Computed values

| Compound | Symmetry | measured | Theory | Remark | Formation energy per atom [eV atom⁻¹] |
|---|---|---|---|---|---|
| As1 Pd1 | Cmc2₁ | - | DFT (r2SCAN) | doubtful: it includes the strain energy of another functional's geometry | -0.32 |
| CsCl-type CaHg | - | formation enthalpy = -114 kJ/mol (298 K, Knudsen effusion mass spectrometry) | DFT (PBE) | - | -0.57 |
| S2 Te1 Zn3 | P3m1 | - | DFT (PBE) | - | -0.63 |
| S2 Te2 W1 Zr1 | P6̄m2 | - | optB88-vdW | - | -0.69 |
| La2Ta2O9 | C2/m | - | DFT (PBE) | - | -2.86 |
| ordered GaTe₀.₂₅Se₀.₂₅S₀.₅ | P3m1 | - | PET-MAD-S 1.6+D3(BJ) (machine-learned potential) | - | -0.65 |
| ordered In₀.₇₅Ga₀.₂₅As | R3m | - | PET-OMat-S (machine-learned potential) | - | -0.24 |
| As1 Ca6 N2 P1 | P4/mmm | - | PET-OMat-S (machine-learned potential) | - | -1.08 |
| Cs2 Ni1 O2 | I4/mmm | - | LAK | doubtful: it includes the strain energy of another functional's geometry | -1.43 |
| Ca1 S4 Ti2 | C2/m | - | PET-OMat-S (machine-learned potential) | - | -1.58 |
| CaNiSb | I41md | - | DFT (PBE) | - | -0.64 |
| Pb8S2Se5Te | Pm | - | rev-vdW-DF2 | - | -0.56 |
| Sn2GeTe3S2Se | P3m1 | - | PBE+D3(BJ) | - | -0.16 |
| Ga1 In1 O3 | R3m | - | RPBE | doubtful: it includes the strain energy of another functional's geometry | -1.06 |
| AuNi3 | R-3m | - | PET-OMat-S (machine-learned potential) | - | 0.17 |
| Al1 Ga2 In3 P6 | Cm | - | MACE-MPA-0 (machine-learned potential) | - | -0.34 |